First-principles data

According to RPBE ΔSCF on r2SCAN+rVV10 geometries, a surface Ni atom (bonded to H and 5 Si, and to Al of the adsorbate; 0.2 Å above the adsorbate-free surface's top heavy atom) beside intact adsorbed AlH3(NMe3) on pristine NiSi(010) in the Pnma setting with b as the smallest lattice parameter (coverage 0.89 × 10¹⁴ cm⁻²) (remark: its lab check passed, but had no case like this; the thin slab distorts; the surface is metastable, as it has a lower form; at best metastable, as a reacted form is lower) has a Ni 2p3/2 chemical shift referenced to the substrate's own Ni 2p3/2 line of -0.51 eV.